Calculated properties

crystal & space group & theory & result \\
\hline
Cd2 Ga1 O6 Sb1 & R3 & DFT (r2SCAN) & in-plane (ab) hole effective mass 2.0 m_e; hole effective mass along the c axis 2.8 m_e \\
KNaS & Pnma & DFT (r2SCAN) & m$_h$* along a 2.5 m_e; hole effective mass along the c axis 3.8 m_e; m*$_h$,b 3.9 m_e \\
Ga1 O4 Ta1 & Pnc2 & DFT (r2SCAN) & hole effective mass along the c axis 0.98 m_e; m$_h$* along a 5.7 m_e; m*$_h$,b 9.9 m_e \\
Cl7 Hg2 K3 & I4/mmm & r²SCAN+rVV10 & in-plane (ab) hole effective mass 0.84 m_e \\
B1 Bi1 O3 & P2$_1$/c & DFT (r2SCAN) & hole effective mass at 32° from the normal to the ab plane 0.72 m_e; hole band mass in a direction inclined at 32° to [100] 1.5 m_e; m*$_h$,b 2.2 m_e \\
C$_{10}$H$_{18}$Cl$_2$N$_2$O$_4$Zn & C2/c & r²SCAN+rVV10 & m*$_h$,b 1.2 m_e; hole effective mass along the c axis 13 m_e \\
Ac1 O2 P1 U1 & Cmcm & DFT (r2SCAN) & hole effective mass along the c axis 0.18 m_e; m$_h$* along a 0.32 m_e; m*$_h$,b 15 m_e \\
Ag2 Cr2 O7 & P-1 & DFT (r2SCAN) & effective hole mass along a direction 45 degrees from the crystallographic b axis 1.8 m_e; hole effective mass at 33° from the normal to the ab plane 4.2 m_e; m$_h$ at 30° to the (100) plane normal 9.7 m_e \\
Cl6 Eu1 K1 Rb2 & R-3m & r²SCAN+rVV10 & in-plane (ab) hole effective mass 2.9 m_e; hole effective mass along the c axis 17 m_e \\
Co3 Cs2 S4 & Ibam & DFT (r2SCAN) & m$_h$* along a 1.2 m_e; m*$_h$,b 1.9 m_e \\
LiP2 & P21/c & DFT (r2SCAN) & m*$_h$,b 0.61 m_e; hole effective mass at 6° from the normal to the ab plane 0.79 m_e; hole band mass in a direction inclined at 6° to [100] 2.5 m_e \\
(CH3NH3)2AgInBr6 & P-3 & r²SCAN+rVV10 & in-plane (ab) hole effective mass 4.2 m_e; hole effective mass along the c axis 3.7 m_e \\
Fe1 La3 Mn1 S7 & P6$_3$ & DFT (r2SCAN) & in-plane (ab) hole effective mass 5.8 m_e; hole effective mass along the c axis 7.1 m_e \\
Cl5 Cs1 Cu1 Mn1 & C2/c & r²SCAN+U+rVV10 & hole effective mass at 14° from the normal to the ab plane 0.77 m_e; hole band mass in a direction inclined at 14° to [100] 1.7 m_e; m*$_h$,b 4.0 m_e \\
AgSbSe2 & C2/c & r²SCAN+rVV10 & m*$_h$ (18° off [101]) 0.39 m_e; m*$_h$,b 0.68 m_e; m*$_h$ (20° off [10−1]) 1.2 m_e \\
Ag1 F4 H2 & Fddd & r²SCAN+rVV10 & m$_h$* along a 6.0 m_e; hole effective mass along the c axis 17 m_e; m*$_h$,b 20 m_e \\